crystal, space group, case, method, remark, result
polar orthorhombic (Pca21) HfO2 with Ba on 6.25% of the cation sites and W on 6.25% of the cation sites, -, "stress-free, one quasi-random Hf28Ba2W2O64 cell, single domain, axis 1 the long one and 3 along the polarization as counted from fluorite", LDA, not checked against measurements, elastic stiffness coefficient c44 (Voigt notation) 85 GPa; elastic stiffness coefficient c55 (Voigt notation) 81 GPa; elastic stiffness coefficient c66 (Voigt notation) 117 GPa
ligand-exchange pathway from SiBr₄ + Ga(CH₃)₃ to SiBr₃CH₃ + Ga(CH₃)₂Br in the gas phase, -, -, transition-state theory with Eckart tunneling on PBE0-D3(BJ)//ωB97X-D3(BJ), not checked against measurements, log10 of the high-pressure-limit rate constant (cm³ molecule⁻¹ s⁻¹) at 100 °C -29.2; log10 of the high-pressure-limit rate constant (cm³ molecule⁻¹ s⁻¹) at 200 °C -26.2; log10 of the high-pressure-limit rate constant (cm³ molecule⁻¹ s⁻¹) at 300 °C -24.2; log10 of the high-pressure-limit rate constant (cm³ molecule⁻¹ s⁻¹) at 400 °C -22.8
reaction Ni(EtCp)2* → Ni(EtCp)* + (EtCp)* on Al/Ni-terminated NiAl(110) precovered with 1.8 CH3CH(CH2)CH3 per nm², -, in-plane cell area 1.64 nm², harmonic transition-state theory on RPBE//rev-vdW-DF2, "DFT didn't follow the whole path; may be too fast, as any rise to the separated fragments isn't counted", decadic logarithm of the reactive sticking coefficient at 300 °C in the absence of blocking by the layer -21.2
Nb_3 cluster on the clean GaN(101̄0) surface, -, "lowest-energy 2D structure, lying flat", r2SCAN+rVV10, the flat form isn't level, "shortest Nb-Nb bond length in the cluster 2.35 angstrom; distance to the nearest surface N atom 2.01 angstrom; net atomic charge summed over the cluster, Bader method 2.06 e; Hirshfeld net spin population N↑ − N↓ of the cluster 1.2 μB; binding energy of the cluster to the surface, relative to the free cluster in the same frozen geometry (positive if bound) 10.47 eV"
(001) face of bare monoclinic WO₃, -, "ordered monolayer of the carboxylic acid C12H22O2 (R-COOH → RCOO* + H*, R = undec-10-enyl, H* on a surface anion), grafting density 1.84 molecules/nm², 1 per simulation cell", BEEF-vdW on rev-vdW-DF2 geometries, "this kind of calculation missed its lab check; such changes were mostly too negative; protons moved, so the layer isn't quite the equation's product", coating-induced vacuum level shift without band bending -1.25 eV
Si(100)-(2×1) surface with every surface dimer terminated by one H per atom, -, "etch step (*Si)2(*SiH)SiI + I(g) → (*Si)2SiI2 + *SiH• (I• breaking the Si-Si dimer bond), surface area of 1.18 nm² per cell", RPBE//r2SCAN+rVV10, not checked against measurements; without the halogen atom's spin-orbit coupling, adsorption energy of the unreacted molecule (negative = exothermic) -0.21 eV
rutile SnO2, P42/mnm, "N on O's site, net spin 1 μB at charge +4 and 2 μB at charge +3, in a metastable form at charge +4", DD-r2SCAN, it has rearranged away from the named sites; the same atoms are lower as another defect; one charge is never the lowest (negative U); an unsure charge correction, mass-weighted displacement ΔQ between charge states +4 and +3 6.38 amu^½ Å; ΔR_max between charge states +4 and +3 0.63 angstrom
gas-phase conversion of RhCl₃ to Rh(CH₃S)Cl₂ via protonolysis by CH₃SH with release of HCl, -, -, ωB97M-V//ωB97X-D3(BJ), this method missed its lab check on activation energies; a ground state's spin is unsure, ΔH‡(298 K) relative to separated reactants on the triplet surface -57.8 kJ/mol
a-In-Zn-O (cation ratio In:Zn = 5:1), -, "O atom (bonded to 4 In at 2.16 to 2.29 Å), pristine, quenched model 4", r2SCAN, such values missed their lab check; a learned potential made the glass, NQCC C_Q for ¹⁷O 2.35 MHz; quadrupolar asymmetry 0.50
Zr in place of one Co atom 3.8 Å below the Co/Si-terminated CoSi2(110) surface, -, Zr relaxes off the site, r2SCAN+rVV10 on rescaled rev-vdW-DF2 geometries, the same calculation in rev-vdW-DF2 missed its lab check on pure metals, "substitution energy ΔE_sub (Zr source: solid Zr, Co sink: bulk ferromagnetic Co) 2.05 eV"
(101̄0) surface of AlN with one NH₂ group bonded to each outermost aluminum and one hydrogen atom to each outermost nitrogen, -, "band of the antisymmetric Al-N stretch of NH bonded to three Al (9 modes per cell), in-plane cell area of 0.9 nm²", PBEsol, "not checked against measurements; rough, from few k-points", IR band intensity per simulation cell (sum over both field directions parallel to the surface) 3200 km/mol
"hydroxylated wurtzite ZnO(0001), with 5.6 bridging OH per nm²", -, "Cl atom (bonded to Si, and to Zn of the surface) of intact adsorbed SiH2Cl2, coverage 0.92 per nm²", PBEsol ΔSCF on r2SCAN+rVV10 geometries, "its lab check passed, but had no case like this; the slab has an unscreened polarization field; the slab's own field lowers the top's lines by roughly 0.2 eV against the substrate's; at best metastable, as a reacted form is lower; a bond of the surface opens", binding energy Eb of the chlorine 2p3/2 level with respect to the vacuum level of the surface without adsorbates (calibrated to one measured line) 203.04 eV
intermediate in the aqueous oxidation of the Si-H bond of SiH(GeH3)2-H (a cluster model of SiGe) by H2O2 with NH3, -, "3 further explicit waters, etchant at 1 mol/L, its parts already together, multistep oxidation; at this point: adduct", ωB97M-V/SMD//B3LYP-D4, -, WBI(Si–H_leaving) 0.90; IAO partial charge of the central Si 0.57 e; IAO-derived partial atomic charge on the H being displaced -0.17 e; Wiberg bond index of the newly formed Si–O bond 0.38
zinc-blende BN, -, "Si-H pair (Si_{B}–Hᵢ), charge +1, spin 1/2, about C3v symmetry, nucleus: B with 4 N at 1.53 to 1.60 Å and 1 H at 1.60 Å, 1.6 Å from the atom with the most spin, mean of 3 alike", PBEsol on HSE06 geometries, this charge is never the stable one, isotropic ¹¹B hyperfine coupling constant 16.8 MHz; A_dip(¹¹B) (A∥ = A_iso + 2A_dip) 1.74 MHz; ¹¹B nuclear quadrupole coupling eQV_zz/h -0.57 MHz; spin-up minus spin-down electron count in the atom's Voronoi cell 0.007 electrons
β-Ga2O3, C2/m, "Al on Ga's site next to Li on Ga's site, charge -1, spin 1/2, on the Ga site with 4 O at a mean 1.84 Å and the Ga site with 6 O at a mean 2.00 Å, about C1 symmetry, nucleus: Li with 4 O at 1.83 to 2.05 Å, part of the defect, 2.05 Å from the atom with the most spin", HSE06, -, ⁷Li isotropic hyperfine coupling constant -2.54 MHz; dipolar HFCC A_dip of ⁷Li (A∥ = A_iso + 2A_dip) 2.88 MHz; CQ(⁷Li) -0.18 MHz; spin-up minus spin-down electron count in the atom's Voronoi cell -0.001 electrons
amorphous In-Ga-Zn oxide (In:Ga:Zn = 5:1:3), -, "Ga atom (bonded to 4 O; 2.94 Å from the defect) at interstitial H (charge -1; as H on metal; nearest metals In at 1.8 Å, In at 1.9 Å, Zn at 2.8 Å, Ga at 2.9 Å and Zn at 3.2 Å)", r2SCAN, such values missed their lab check; a learned potential made the glass; usually not the lowest form at this charge, ⁷¹Ga quadrupolar coupling constant C_Q -10.7 MHz; quadrupolar asymmetry 0.84